DFT results

| Compound | Symmetry | Theory | Result |
|---|---|---|---|
| ScTiNiSi2 | C2/m | DFT (r2SCAN) | field gradient Vzz (Sc) -1.46 ×10²¹ V/m²; field gradient's asymmetry (Sc) 0.12; quadrupole coupling size (Sc) 7.74 MHz; highest NQR line (Sc) 1.66 MHz; field gradient Vzz (Ti) 3.34 ×10²¹ V/m²; field gradient's asymmetry (Ti) 0.96 |
| YCr2O6 | P-31m | r2SCAN+U | field gradient Vzz (Y) -1.06 ×10²¹ V/m²; field gradient's asymmetry (Y) 0.00; field gradient Vzz (Cr) -0.76 ×10²¹ V/m²; field gradient's asymmetry (Cr) 0.00; quadrupole coupling size (Cr) 2.75 MHz; highest NQR line (Cr) 1.38 MHz |